Computed values

At the r2SCAN level, a (10-12)-oriented Pb2GeO6 surface [P321] shows a surface energy of 1.06 J/m².
According to HSE06, CdAlSbSe [Pmn2_1] has a calculated band gap of 1.48 eV.
At the r2SCAN level, YZr3Ni5Sb5 [P1] shows a formation energy of -0.78 eV per atom.
At the r2SCAN+rVV10 level, Al6(C3H8N6)F20·2H2O [P1] shows a formation energy of -2.27 eV per atom.
According to TASK, Hf2ZrN4 [Fd-3m] has a calculated excess of the least direct gap over the band gap in TASK of 0.24 eV.
According to Boltzmann equation in r2SCAN, Zn2GaO2N [Cmc2_1] (temperature: 300) has a mean lattice thermal conductivity in r2SCAN at 300 K of 34.9 W/(m K), a lattice thermal conductivity in its worst direction at 300 K by the Boltzmann equation in r2SCAN of 24.88 W/(m K), a ratio of the best direction's lattice thermal conductivity to the worst's at 300 K by the Boltzmann equation in r2SCAN of 1.64, a mean width of the phonons, as a share of their frequency, at 300 K by the Boltzmann equation in r2SCAN of 0.79 % and a share of the lattice thermal conductivity that is tunnelling between modes at 300 K by the Boltzmann equation in r2SCAN of 0.75 %.
According to Boltzmann equation in r2SCAN, MnGe7O16 [Cmmm] (temperature: 300) (remark: without scattering by spins) has a mean lattice thermal conductivity in r2SCAN at 300 K of 37.5 W/(m K), a lattice thermal conductivity in its worst direction at 300 K by the Boltzmann equation in r2SCAN of 27.31 W/(m K) and a ratio of the best direction's lattice thermal conductivity to the worst's at 300 K by the Boltzmann equation in r2SCAN of 2.10.
According to r2SCAN+rVV10, As2O2S [P1] has a volume of 19.1 Å³ per atom.
At the r2SCAN+rVV10 level, a (331)-oriented ZnIn3N4 surface [P-43m] shows a surface energy of 1.51 J/m².
According to r2SCAN, KIO3 [R3c] has an electronic permittivity of 3.29, a lowest optical vibration at Γ of 32 cm⁻¹, a highest vibration at Γ, with the longitudinal shift of 812 cm⁻¹ and a mean frequency of the polar vibrations of 58 cm⁻¹.
According to r2SCAN, a (11-20)-oriented Nb19Ge5 surface [P-3] has a surface energy of 2.25 J/m².
At the r2SCAN level, Na2As [P-62m] shows a contrast of the reflectance between polarisations at 555 nm of 67 points.
At the r2SCAN+rVV10 level, IrGeAs [Pmn2_1] shows a shear modulus of 115 GPa and a Young's modulus of 282 GPa.
According to r2SCAN, α-PrIr2Si2 (remark: 4f moments left out) has a magnetic moment of 0.00 μB per atom.
At the r2SCAN level, SiPCl [P3m1] shows a magnetic moment of 0.00 μB per atom.
According to r2SCAN+rVV10, the (21-31) surface of Pb4HfS6 [R-3c] (remark: perhaps lowered by a distortion) has a surface energy of 0.43 J/m².